KBaP (P-62m)
functional: DFT (r2SCAN)
bulk modulus: 30 GPa